formula  case  functional  shortest P-Ag distance from the solute [Å]  Bader charge of the P solute [e]  Voronoi volume of the P solute [Å³]
P at the Σ11 (113)[1-10] symmetric tilt grain boundary in fcc Ag  most stable site, one solute atom per 0.70 nm²  r²SCAN  2.67  -0.47  17.2